r2SCAN meta-GGA predicts that CaTlAlS4 in Cmcm has an average electron effective mass of 0.28 m₀.